We ran rMS-RPBEl on the (110) surface of tetragonal Ca₅Mg [P4/mmm, No. 123] (5.6 Å thick) (remark: doubtful) and found that its density of states N(E) averaged over approximately E_F ± 0.2 eV is 0.945 states/eV per atom. When the (0001) surface of trigonal ScPd₂In₂ [P-3m1, No. 164] (5.5 Å thick) is calculated with PET-OMAD-S (machine-learned potential), the specific surface energy is 1.0 J m⁻². When a (110) film of Sr4ZnIn (about 8 Å thick) is calculated with r²SCAN, the work function Φ is 2.8 eV. We ran r²SCAN on Hf3Zr14WP18 [C2] and found that its unit cell dimension a is 12.35 Å, its cell length b is 11.18 Å and its c lattice constant is 10.52 Å. When Lu substituting for Y in YMn2PN [Cmcm] (1 in 6) is calculated with HSE06 (remark: doubtful: it includes the strain energy of another functional's geometry), the energy of substitution is 0.3 eV. When orthorhombic YTaN₂O [Pmc2₁, No. 26] is calculated with r²SCAN, the average volume per atom is 13 Å³ per atom. When the (010) surface of orthorhombic SnSi₃C [Imm2, No. 44] (7.5 Å thick) is calculated with r²SCAN, the density of states N(E) averaged over approximately E_F ± 0.2 eV is 0.155 states/eV per atom. When PbSnSTe [Cm] is calculated with PBEsol, the arithmetic mean of the Voigt and Reuss shear moduli is 23.33 GPa, the Young's modulus (Voigt–Reuss–Hill average) is 58.27 GPa, the Hill-averaged Poisson ratio is 0.249, the isotropic aggregate V_P is 3.136 km/s and the S-wave velocity of the polycrystalline material is 1.814 km/s. We ran r²SCAN on a (110)-cut slab of LaIn (thickness ≈ 14 Å, Ga substituted for the outermost In) and found that its work function Φ is 3.0 eV. When a neutral V_O center (1-fold site) in trigonal TlAlMo₂O₈ (thallium aluminum molybdate) [P-3m1, No. 164] (supercell of 36 atoms) is calculated with HISS (remark: doubtful), the computed largest gap near E_F is 3.190 eV. When a neutral P_Se center (site 6 of 6) in monoclinic YTlP₂Se₆ [P2₁, No. 4] (40-atom supercell, referenced to the pure elements) is calculated with r²SCAN, the E_f is 2.1 eV. When a neutral Crᵢ center in trigonal LiSrCrF₆ [P312, No. 149] (supercell of 27 atoms) is calculated with PBEsol, the total spin magnetic moment of the cell is 15 μB and the highest spin magnetic moment among all atomic sites is 2.861 μB. We ran PET-OMat-S (machine-learned potential) on a Pd_Ag center (next to 4 Ag and 8 Al) in tetragonal Ag₃Al₅ [P-4m2, No. 115] (1 out of 12) and found that its energy of substitution is -1.4 eV. We ran PBEsol on the (10-11) surface of rhombohedral Ta₆Zn₇ [R-3m, No. 166] (8.5 Å thick) and found that its specific surface energy is 2.6 J m⁻². We ran HSE06 on a B_C center (site 2 of 2) in hexagonal CsCaCO₃F [P-62m, No. 189] (1 out of 6) and found that its computed largest gap near E_F is 5.494 eV, its computed energy gap between occupied and unoccupied states is 0.725 eV, its total spin magnetic moment of the cell is 1 μB and its highest spin magnetic moment among all atomic sites is 0.277 μB. When the (010) surface of monoclinic YSc₅P₆ [C2/m, No. 12] (5.6 Å thick) is calculated with vdW-DF, the density of states N(E) averaged over approximately E_F ± 0.2 eV is 0.476 states/eV per atom. We ran r²SCAN on the (101) surface of tetragonal Mo₄Rh₅Zn [P4/mmm, No. 123] (8.1 Å thick) and found that its density of states N(E) averaged over approximately E_F ± 0.2 eV is 0.835 states/eV per atom. When a Si_Co center in Heusler FeCo₂Ge [Fm-3m, No. 225] (1 out of 16) is calculated with r²SCAN, the unit cell dimension a is 5.732 Å, the doped-site bond distance d_avg, averaged over the 8 nearest neighbours is 2.535 Å and the ΔV/V (per-atom volumes) is 1.515 %. When Er substituting for In (site 2 of 2) in In2Al4N5As [P3m1] (1 in 8) is calculated with PBEsol, the unit cell dimension a is 3.351 Å, the c lattice constant is 17.08 Å, the doped-site bond distance d_avg, averaged over the 4 nearest neighbours is 2.189 Å and the ΔV/V (per-atom volumes) is 0.359 %. When an Al_Zn center in tetragonal AgZnGa [I4mm, No. 107] (1 out of 9) is calculated with r²SCAN, the unit cell dimension a is 3.509 Å, the c lattice constant is 8.013 Å, the doped-site bond distance d_avg, averaged over the 10 nearest neighbours is 2.797 Å and the ΔV/V (per-atom volumes) is 0.510 %. We ran HSEsol on monoclinic Zr₂AlN [C2/m, No. 12] and found that its computed E_gap is 0.0 eV. We ran HSE06 on the (010) surface of orthorhombic Nb₂WRuO₈ [Cmmm, No. 65] (10.3 Å thick) and found that its density of states N(E) averaged over approximately E_F ± 0.2 eV is 0.321 states/eV per atom. We ran optB88-vdW on a Hf_Ta center (next to 8 W) in orthorhombic Ta₄W₃Ir [Pmmm, No. 47] (4.17% Hf-doped) and found that its density of states N(E) averaged over approximately E_F ± 0.4 eV is 0.547 states/eV per atom. We ran HSE06 on tetragonal Zr₄NiP [P4/mcc, No. 124] and found that its computed E_gap is 0.0 eV.